Calculations on a Co$_{Mg}$ center in bridgmanite (magnesium metasilicate) (1/8 substitution) with DFT-HSE06 yield a substitution energy of 2.88 eV.
Calculations on a Te$_{Ru}$ center in Ba$_{3}$CaRu$_{2}$O$_{9}$ (#194) (1/4 substitution) with DFT-r2SCAN (remark: not the ground state; doubtful) yield a substitution energy of -0.70 eV.
Calculations on a Pt$_{Ir}$ center in IrAl$_{6}$Si$_{2}$ (#157) (1/6 substitution) with DFT-HSE06 yield a substitution energy of 0.08 eV.
With DFT-PBEsol, we obtain for Br substituting for B (5-fold site) in MgB4 (Pnma) (1 in 32) a substitution energy of 5.10 eV.
Calculations on a Pb$_{Ga}$ center (next to 2 As and 2 Se) in AgGa$_{3}$As$_{2}$Se$_{2}$ (#115) (1/12 substitution) with DFT (LDA) (remark: doubtful: it includes the strain energy of another functional's geometry) yield a substitution energy of 1.40 eV.
Calculations on a Bi$_{Te}$ center in KNaCu$_{2}$Te$_{2}$ (#164) (1/8 substitution) with DFT (LDA) (remark: doubtful: it includes the strain energy of another functional's geometry) yield a substitution energy of 1.58 eV.
Calculations on Se substituting for B in w-BN (P63mc) (1 in 24) with DFT-r2SCAN yield a substitution energy of 15.01 eV.
With DFT-PBEsol, we obtain for a Mo$_{Hg}$ center in stannite-type Cu$_{2}$HgGeS$_{4}$ (1/4 substitution) a substitution energy of 1.03 eV.
Calculations on In substituting for Tl (6-fold site) in Nb2Tl5S4Br9 (C2/m) (1 in 10) with DFT-HSE06 yield a substitution energy of 0.49 eV.
Calculations on Zn substituting for Mn in HMnOCl (Cmc21) (1 in 8) with DFT-r2SCAN yield a substitution energy of 0.88 eV.
Calculations on a H$_{O}$ center (site 2 of 3) in Ag$_{6}$Mo$_{2}$O$_{7}$F$_{3}$Cl (#156) (1/14 substitution) with DFT-PBEsol yield a substitution energy of 3.06 eV.
With DFT-PBEsol, we obtain for a La$_{Ba}$ center in BaPt$_{3}$ (#166) (1/8 substitution) a substitution energy of -0.41 eV.